compound; symmetry; case; theory; remark; result
Ni5Ge; Cmmm; -; PBEsol; -; "N(E) within ~0.2 eV of EF 1.288 states/eV per atom; spin polarization ratio near the Fermi energy -20.46 %; isotropic shear modulus μ (Hill approximation) 83.06 GPa; VRH-averaged elastic modulus E 221.5 GPa; highest spin moment of any atom 0.138 μ_B; Poisson's ratio (Hill) 0.334"
Cs2CuAuO4; Amm2; -; PBEsol+U; -; hole effective mass (harmonic mean over directions) 2.061 mₑ
tetragonal BaO2; I4/mmm; -1.5% [110] uniaxial strain; r2SCAN+D4; -; "energy difference ΔE with respect to the unstrained lattice 1.968 meV/atom; σ_uniaxial (tensile > 0) -2.320 GPa"
Al3P2Sb; P3m1; -2.4% uniaxial strain along [11-20], other dimensions held; LDA; -; calculated band gap 0.00 eV
O; Cmme; -; rVV10; doubtful: it relaxed to a cell whose proportions differ from the given one's by over 8%; volume per atom 11.9 Å³/atom
V3SnC2; P63/mmc; -; HSE06; -; "N(E) within ~0.4 eV of EF 0.586 states/eV per atom; isotropic shear modulus μ (Hill approximation) 93.61 GPa; VRH-averaged elastic modulus E 243.4 GPa; elastic tensor component C11 353.4 GPa; elastic tensor component C12 134.2 GPa; elastic tensor component C13 124.5 GPa"
Ti2MoNi; P4/mmm; -; PBEsol; -; "N(E) within ~0.2 eV of EF 0.932 states/eV per atom; isotropic shear modulus μ (Hill approximation) 51.52 GPa; VRH-averaged elastic modulus E 140.8 GPa; elastic tensor component C11 256.8 GPa; elastic tensor component C12 165.7 GPa; elastic tensor component C13 111.7 GPa"
In2Ga2BN5; I-4m2; -; PBEsol; -; volume per atom 11.5 Å³/atom
CsKAgSb; P21/m; -; BEEF-vdW; -; calculated band gap 1.21 eV
SnZnSe2; P63mc; -; rVV10; -; bulk modulus B 36 GPa
Sn2GeSTe2; P3m1; P = 2 GPa; PBEsol; -; volume per atom 25.8 Å³/atom
BAl2P2As; I-4m2; -; PBEsol+D3(BJ); -; calculated band gap 0.50 eV